Computed values

LaMg3As3 (space group P6_3/mmc, hexagonal) by r²SCAN+rVV10 shifted to the HSE06 gap → ordinary refractive index at 589 nm 3.67, refractive index at 589 nm for light polarized along c 3.88
SrPaMoO6 (space group P-31c, trigonal) by r²SCAN shifted to the HSE06 gap → ordinary refractive index at 589 nm 2.15, refractive index at 589 nm for light polarized along c 1.66
(NH4)2Mg3(SO4)3(OH)2·2H2O (space group Cmc21) by r²SCAN+rVV10 shifted to the HSE06 gap → refractive index for 589 nm light polarised parallel to the a-axis 1.58, n (E ∥ b, λ = 589 nm) 1.57, refractive index at 589 nm for light polarized along c 1.57
RbNaOsO4 (space group I-4, tetragonal) by r²SCAN shifted to the HSE06 gap → ordinary refractive index at 589 nm 1.93, refractive index at 589 nm for light polarized along c 1.66